First-principles data

formula, case, theory, remark, result
bilayer of GaSe-type GaInS2 (S-Ga-In-S from the bottom) on SnSe2 sliding from AbC AccA to AbC BaaB stacking, "stacking order: bottom → top, anions: uppercase, in-plane lattices: strained to match", r2SCAN+rVV10, not checked against measurements; the shear stress is rough, maximum interlayer shear stress for sliding out of AbC AccA stacking 283 MPa
bilayer of GaSe-type Ga2SeTe (Te-Ga-Ga-Se from the bottom) on SnSe2 sliding from AbC AbbA to AbC BccB stacking, "stacking order: bottom → top, anions: uppercase, in-plane lattices: strained to match", r2SCAN+rVV10, "not checked against measurements; rough, as the gap is nearly or fully closed; the shear stress is rough", peak interlayer shear stress (out of AbC AbbA stacking) 329 MPa
pair of identically oriented GaS monolayers undergoing interlayer slip from AbbA BccB to AbbA CaaC stacking, "layers pressed together at 2 GPa, registry given from bottom to top, anions as capital letters", r2SCAN+rVV10, not checked against measurements; the shear stress is rough, max. interlayer shear stress 613 MPa